Computed values

PtSbP (Pca21); DFT (r2SCAN); calculated density: 10.06 g cm⁻³; atomisation energy per atom: 4.45 eV/atom
Ba2Ca(BO3)2 (R-3m); DFT (r2SCAN); calculated density: 4.72 g cm⁻³; energy above the lowest-energy combination of other phases: 5 meV per atom; atomisation energy per atom: 6.33 eV/atom